{"formula": "CaGeIn4S8", "sg": "R3m", "xc": "r2SCAN", "E_f [eV/atom]": -0.88}
{"formula": "LuCuOTe", "sg": "P4/nmm", "xc": "r2SCAN", "E_f [eV/atom]": -1.95}
{"formula": "NbAu2", "sg": "P6/mmm, #191", "xc": "PBEsol", "E_f [eV/atom]": -0.21}
{"formula": "MAX-phase Zr2GaC", "xc": "PBEsol", "E_f [eV/atom]": -0.80}
{"formula": "SrCaMg4In2Sn2", "sg": "Amm2, #38", "xc": "r²SCAN+D3(BJ)", "remark": "doubtful: it includes the strain energy of another functional's geometry", "E_f [eV/atom]": -0.44}
{"formula": "Sr4AsP", "sg": "Cmcm, #63", "xc": "r²SCAN+SOC", "E_f [eV/atom]": -1.00}
{"formula": "Cs2CdCl2Br2", "sg": "I4/mmm, #139", "xc": "HSE06", "E_f [eV/atom]": -1.71}
{"formula": "Pb3CdSTe3", "sg": "R3m, #160", "xc": "r2SCAN", "E_f [eV/atom]": -0.52}
{"formula": "Be2Zn3S2Se3", "sg": "R3m, #160", "xc": "r2SCAN", "E_f [eV/atom]": -0.91}
{"formula": "Sr2TlInBr6", "sg": "R3", "xc": "LDA", "remark": "doubtful: it includes the strain energy of another functional's geometry", "E_f [eV/atom]": -1.76}
{"formula": "Cu2CdZnO4", "sg": "I-42m, #121", "xc": "LDA", "remark": "doubtful: it includes the strain energy of another functional's geometry", "E_f [eV/atom]": -1.09}
{"formula": "HfIn2Al", "sg": "I-4m2, #119", "xc": "RPA@r²SCAN", "E_f [eV/atom]": -0.16}